Calculated properties

Q: What does DD-PBE0 on HSE06 geometries give for W on Si's site in zinc-blende SiGe [F-43m] (an ordered alloy, charge 0, spin 1, about Td symmetry)?
A: The total spin-up minus spin-down population of the Ge atoms is 0.13 electrons, the total spin-up minus spin-down population of the Si atoms is 0.22 electrons and the total spin-up minus spin-down population of the W atoms is 1.65 electrons.

Q: What does rev-vdW-DF2 give for NH2NH* on Rh(111) at an EtCp precoverage of 1.9 nm⁻² (A = 1.57 nm²) (remark: this method missed its lab check on clean surfaces; the clean surface's cell may differ in width)?
A: The shift in adsorption energy vs. the clean surface (positive if weaker) is 0.52 eV.

Task: estimate the HSE06 (partly with r2SCAN force constants) + T-matrix and Boltzmann transport result for a gold atom occupying a gallium lattice site in monoclinic gallium(III) oxide (1 × 10²⁰ charge-neutral defects per cm³ on octahedral gallium sites) (remark: the same calculation in r2SCAN missed its lab check; the longest shear waves are probably too slow).
Answer: mean rate of pure mass-difference scattering of phonons by defects at 1 THz 0.32 ns⁻¹

Q: What does optB86b-vdW on r2SCAN geometries give for Na_i diffusion in tantalum mononitride [P-6m2] (remark: not checked against measurements)?
A: The migration barrier Em (∥ [001]) is 2.92 eV, the migration barrier in all three dimensions is 3.08 eV and the formation energy of the highest transition state for Na migration, referenced to bulk Na is 13.73 eV.

Task: estimate the DFT (r2SCAN) result for a vacant N site close to the coherent, pseudomorphic Al0.5Ga0.5N/GaN(0001) interface (0.9 Å deep in GaN from interface 2, the N-polar (000-1) face of GaN in contact with Al0.5Ga0.5N, coordinated by 1 Al and 3 Ga) (remark: one site in one model; the same calculation in HSE06 missed its lab check).
Answer: U_eff = E(q+1) + E(q−1) − 2E(q) at q = +2 -0.14 eV, U_eff = E(q+1) + E(q−1) − 2E(q) at q = +1 2.62 eV and U_eff = E(q+1) + E(q−1) − 2E(q) at q = 0 0.26 eV

Task: estimate the r2SCAN on r2SCAN+rVV10 geometries result for a C atom (in C7H5CoO2; bonded to O and Co) of reacted CoCp(CO)2 (turned into C7H7CoNO2 (with NH2 from the slab, on Hf)) on HfO2(001) (monoclinic, aminated, 3.8 bridging NH2 + 3.8 bridging OH per nm²) (adsorbed at a surface density of 0.95 × 10¹⁴ per cm²) (remark: the surface is metastable, as it has a lower form; other products may be lower; less sure, as electrons probably drifted into a level that the hole pulls down).
Answer: QTAIM charge of C in the presence of the core hole, including the hole's charge 0.24 e and gain in QTAIM electron population of the adsorbate due to the core hole (exaggerates the charge transfer) 0.21

Task: estimate the r2SCAN+rVV10 result for the reaction 1/2 H2(g) → H(surface) on initially bare Ag(111), after adsorbing 20.8 H per nm² (0.86 nm² cell) (remark: this method missed its lab check; a rebuilt layer, which a real surface needn't reach).
Answer: coverage-averaged reaction energy, 0 → this coverage 0.28 eV and average reaction energy from 13.9 per nm² to this coverage 0.50 eV

Task: estimate the r2SCAN+rVV10 on rev-vdW-DF2 geometries result for an ordered monolayer of the alcohol C12H26O (R-OH → RO* + H*, R = dodecyl, H* on a surface anion) on bare (001)-oriented monoclinic ZrO2 surface (surface density 3.73 molecules per nm², 1 in each cell) (remark: this kind of calculation missed its lab check; such changes were mostly too negative; the surface may rebuild to a lower form).
Answer: work function change upon coating (vacuum level shift, no band bending) -1.14 eV

Q: What does r2SCAN+rVV10 give for a Si atom (in ClH2Si; bonded to 2 H and Cl, and to Au of the surface) of the adsorbed product of the step SiH2Cl2 → SiH2Cl* + Cl* on bare Au(111) surface (adsorbed at a surface density of 0.86 × 10¹⁴ per cm²) (remark: the real surface's full reconstruction is left out; the product may have lower forms)?
A: The internuclear distance of the silicon-hydrogen bond is 1.48 Å, the internuclear distance of the silicon-chlorine bond is 2.08 Å, the d(Si–Au_surf) is 2.36 Å and the vertical distance above the highest heavy atom of the adsorbate-free surface is 2.5 Å.

Q: What does hybrid DFT (HSE06) give for a gold atom occupying an aluminum lattice site in aluminum antimonide (remark: may be too deep)?
A: The zero-phonon energy for electron capture at a centre of charge -1 is 0.92 eV, the lattice reorganization energy λ (e⁻ capture, initial q = -1) is 0.13 eV, the mean phonon energy Eph for capture of an electron by the -1 charge state is 32 meV, the HR factor S, lower limit (e⁻ capture, charge state -1) is 4.1, the classical electron capture barrier ΔEb (initial charge -1) is 1.18 eV and the free-to-bound emission peak (radiative electron capture, initial q = -1) is 0.79 eV.

Task: estimate the r2SCAN on HSE06 geometries result for N on O's site next to interstitial Na in alpha-quartz SiO2 [P3221] (charge -1, spin 1/2, about C1 symmetry, nucleus: O with 2 Si at 1.60 to 1.66 Å, 1.66 Å from the atom with the most spin) (remark: this charge is never the stable one).
Answer: ¹⁷O quadrupole coupling constant -5.15 MHz and local spin population from Voronoi analysis 0.031 electrons

Task: estimate the optB88-vdW//rev-vdW-DF2 result for the splitting of surface-bound Si2Cl6 into adsorbed SiCl2SiCl3 and one chlorine adatom on the silicon-terminated (112) face of tetragonal MoSi2 precovered with 12.1 fluorine atoms per square nanometer (A = 1.24 nm²) (remark: the same calculation in rev-vdW-DF2 missed its lab check on clean surfaces' barriers; the surface itself rearranges; the layer rearranges into a higher form than its reference, and a lower one may exist; may include a further rebuilding of the surface).
Answer: Ea from the adsorbed reactant 4.57 eV and transition-state energy referenced to the vapour-phase reactant 3.75 eV

Q: What does HSE06 ΔSCF on r2SCAN+rVV10 geometries give for an N atom (in C6H16NSi; bonded to 2 C and Si, and to Cu of the surface) of reacted SiH3(NiPr2) (split into C6H16NSi (on Cu and O) and H (on Cu)) on clean (111)-oriented Cu2O surface (adsorbed at a surface density of 0.81 × 10¹⁴ per cm²) (remark: its lab check passed, but had no case like this; another termination may be more stable; the surface is metastable, as it has a lower form; includes a rearrangement of the slab; other products may be lower)?
A: The N 1s BE (vs. E_vac of the adsorbate-free surface, one-point calibration to experiment) is 404.69 eV.

Q: What does DFT (PBEsol) give for H diffusion along the coincidence interface of Ir(111) with β-Si3N4(0001) (matched at 25:3 surface cells, rotated by 30°, Si3N4 strained by 3.2% and 3.2%) (remark: the same calculation in r2SCAN missed its lab check; an idealized interface)?
A: The substitutional H energy relative to the most stable H site there is 1.35 eV.

Q: What does LDA on r2SCAN+rVV10 geometries give for an orthorhombic (Pca2_1) HfO2(001) ferroelectric capacitor with Ta(110) electrodes at zero bias (monodomain film of 8 cation layers, body-centered cubic tantalum strained to match it, abrupt interfaces, cubic fluorite as the nonpolar reference) (remark: the same calculation in r2SCAN+rVV10 missed its lab check; includes any change in the interface's bonding)?
A: The n-type SBH difference between polarization states (away from minus toward the electrode) is -0.66 eV.

Task: estimate the DFT (r2SCAN) result for diffusion of the O vacancy along the Σ5 (310)[001] symmetric tilt grain boundary in rock-salt MgO (charge state +2) (remark: this method missed its lab check; no finite-size charge correction).
Answer: [001] migration barrier 1.55 eV, [1-30] migration barrier 2.21 eV and migration barrier along the easiest direction, referenced to bulk -0.67 eV

Task: estimate the transition-state theory on r2SCAN+rVV10 result for one Kr atom in MgSiO3 glass (remark: not checked against measurements; a learned potential made the glass; uncertain by an order of magnitude or more; a real film may be far more permeable; in some cells a lower path may be missing, or counted from a lower form of the glass, or one of the path's saddles is unconfirmed, so the barrier may be too low).
Answer: log10 of the permeability coefficient in mol/(m·s·Pa) at infinite dilution and 25 °C, median over 5 simulation cells -85.7, log10 of the permeability coefficient in mol/(m·s·Pa) at infinite dilution and 200 °C, median over 5 simulation cells -59.4, log10 of the permeability coefficient in mol/(m·s·Pa) at infinite dilution and 400 °C, median over 5 simulation cells -46.1 and log10 of the permeability coefficient in mol/(m·s·Pa) at infinite dilution and 900 °C, median over 5 simulation cells -32.6

Task: estimate the HSE06 on r2SCAN geometries result for an O atom (bonded to 3 In and 1 Ga at 1.96 to 2.34 Å) in amorphous InGaO_x (In/Ga = 2/1) (melt-quench model no. 8, without defects) (remark: such values missed their lab check; a learned potential made the glass).
Answer: nuclear quadrupole coupling constant C_Q of ¹⁷O 3.17 MHz

Q: What does DFT (r2SCAN) give for an O atom (bonded to 1 Ga and 3 Zn at 1.86 to 2.20 Å) in amorphous Ga-Zn oxide (Ga:Zn = 1:5) (defect-free, quenched sample 5) (remark: such values missed their lab check; a learned potential made the glass)?
A: The nuclear quadrupole coupling constant C_Q of ¹⁷O is -2.55 MHz and the ηQ is 0.75.

Task: estimate the transition-state theory on rev-vdW-DF2//r2SCAN+rVV10 result for the ligand transfer F* + AlCl2(CH3) → Cl* + AlFCl(CH3), which hands Cl to a top Al atom (originally bonded to 2 O and 2 F) on fluorinated α-Al2O3 (0001) surface with an F coverage of 10.2 nm⁻² (cell area 1.37 nm²) (remark: r2SCAN+rVV10 missed its lab check on barriers; a higher saddle may lie on the way; a lower path may exist; the products lie above the transition state; the starting site has a lower form).
Answer: log10 of the unimolecular rate constant in s⁻¹ at 150 °C, adsorbed state to transition state 5.3, log10 of the unimolecular rate constant in s⁻¹ at 250 °C, adsorbed state to transition state 6.7 and log10 of the unimolecular rate constant in s⁻¹ at 350 °C, adsorbed state to transition state 7.7

Q: What does r2SCAN ΔSCF on r2SCAN+rVV10 geometries give for a surface Ti atom (bonded to 5 O, and to I of the adsorbate; 0.8 Å below the adsorbate-free surface's top heavy atom; one of 3 alike) beside intact adsorbed HfI4 on clean anatase TiO2(101) surface (adsorbed at a surface density of 0.86 × 10¹⁴ per cm²) (remark: its lab check passed, but had no case like this; less sure for a transition metal in a compound)?
A: The initial-state term of ΔEB(Ti 2p3/2) relative to the substrate line is -0.09 eV.

Task: estimate the PBEsol ΔSCF on r2SCAN+rVV10 geometries result for a C atom (in C8H22N2Si; bonded to 3 C and N; C-C 1.52 to 1.53 Å, C-N 1.54 Å) of reacted SiH2(NHtBu)2 (turned into C8H23N2Si (with H from the slab, on Ru)) on (0001) surface of ruthenium with every fcc hollow occupied by one hydrogen atom (adsorbed at a surface density of 0.63 × 10¹⁴ per cm²) (remark: not checked against measurements; other products may be lower; the hole is probably overscreened in this small cell; a charge-transfer final state, so the main line may lie higher).
Answer: core-level C 1s binding-energy shift (relative to C bonded to N and 3 C in gaseous SiH2(NHtBu)2, after adding the adsorbate-free surface's work function) 0.78 eV

Task: estimate the DFT (r2SCAN) result for cadmium on the gallium sublattice at a threading mixed dislocation with b = 1/3⟨11-23⟩ in gallium(III) nitride [P63mc] (b = 1/3⟨11-23⟩, line direction [0001], slip plane (1-100), lowest-energy core found, one defect every 10.4 Å along the line).
Answer: dNN(Cd) at the dislocation core, q = -1 2.28 Å, Löwdin Q(Cd), core site, charge state -1 1.50 e, distance of the lowest-energy site from the dislocation core centre, charge state -1 3.7 Å and percentage excess in Voronoi volume, in the pristine core, at its preferred site in charge state -1 16.0 %

Task: estimate the DFT (r2SCAN) result for an O atom (bonded to 2 Ga and 1 Zn; 2.90 Å from the defect) at an O vacancy holding two H (charge +2; as one H on metal and a hydroxyl; the missing O was bonded to 2 Ga and 1 Zn; nearest metals Ga at 1.8 Å, Ga at 1.9 Å, Zn at 2.6 Å, Zn at 3.2 Å and Ga at 3.4 Å) in amorphous oxide with a metal composition of In:Ga:Zn = 1:3:6 (remark: such values missed their lab check; a learned potential made the glass).
Answer: nuclear quadrupole coupling constant C_Q of ¹⁷O 4.95 MHz and ηQ 0.62

Q: What does hybrid DFT (HSE06) give for Zr on Si's site near the interface of Hf0.5Zr0.5O2/SiO2 on Si(001) (0.8 Å into the amorphous SiO2 from interface 3, the second interface of SiO2 with Hf0.5Zr0.5O2, at a site bonded to 4 O) (remark: one site in one model)?
A: The total spin moment in charge state 0 is 0.00 Bohr magnetons, the nearest-neighbour distance of the Zr atom (Zr–O), q = 0 is 1.901 Å and the net atomic charge on the Zr atom from IAO population analysis, charge state 0 is 1.61 e.

Task: estimate the ωB97X-D3(BJ) result for the reactant complex of the gas-phase protolysis MoF5 + H2O2 → Mo(OOH)F4 + HF (doublet).
Answer: S − ΣS(free reactants) at 298 K, 1 bar -164.8 J/(mol K), Hirshfeld charge of the first reactant fragment -0.17 e and sum of atomic spin populations over the first reactant 0.98

Task: estimate the r2SCAN-D4//ωB97X-D3(BJ) result for the gas-phase reaction GeH3I + HI → GeH2I2 + H2.
Answer: ΔrH(298 K) -67.0 kJ/mol

Task: estimate the r2SCAN+rVV10 result for Pr-doped polar orthorhombic Hf0.5Zr0.5O2 (Pca2₁) with Pr on 6.25% of cation sites and charge-compensating vacancies on 1.56% of O sites (stress-free, single Hf15Zr15Pr2O63 special quasirandom structure, collective polarization reversal through the Pbcm intermediate with oxygen crossing the cation planes).
Answer: mean anion displacement relative to the cations 0.695 Å and effective charge of an anion over its travel -2.03 e

Task: estimate the r2SCAN on HSE06 geometries result for a defect pair of an oxygen monovacancy and a scandium atom occupying a hafnium lattice site in ordered Hf0.5Zr0.5O2 [Pc] (polar orthorhombic phase, Hf and Zr in alternate (001) planes, charge +2, spin 1/2, on the O site with 2 Hf and 1 Zr at a mean 2.11 Å, about C1 symmetry, nucleus: Hf with 7 O at 2.06 to 2.26 Å, 3.16 Å from the atom with the most spin) (remark: the isotropic part lacks core polarization).
Answer: Hf-177 isotropic HFCC -1.67 MHz and axial part (A∥ − A_iso)/2 of the ¹⁷⁷Hf hyperfine tensor 0.35 MHz

Task: estimate the rev-vdW-DF2 result for an ordered monolayer of the amine C10H6F17N (R-NH2 → RNH2*, R = 1H,1H,2H,2H-perfluorodecyl) on unpassivated (0001) face of hexagonal La2O3 (surface density 3.74 molecules per nm², 2 in each cell) (remark: this kind of calculation missed its lab check; such changes were mostly too negative).
Answer: work function change upon coating (vacuum level shift, no band bending) -0.36 eV

Task: estimate the hybrid DFT (HSE06) result for a zinc atom occupying an aluminum lattice site in ordered Ga0.25Al0.75P [P-43m] (ordered alloy) (remark: a further charge may be stable; not checked against measurements).
Answer: maximum stable charge state, q_max 0.00 e and lowest thermodynamically stable charge state -1 e

Q: What does PBEsol with a finer k-mesh on r2SCAN+rVV10 geometries give for an MFM capacitor at 0 V (ferroelectric: Pca21 Hf0.5Zr0.5O2 (111), both electrodes: Ir (111)) (6 cation planes thick, ordered alloy, fcc Ir strained to fit the film, abrupt single-domain model, polarization counted from cubic fluorite, polarized from bottom to top, with one O vacancy just above cation plane 4 from the bottom (by its place in the cubic fluorite), on a site that is fourfold in the bulk, one per 45 Å², neutral cell) (remark: not checked against measurements)?
A: The uncorrected energy cost of creating a vacancy, taking O2 at 0 K as the reference state is 5.88 eV.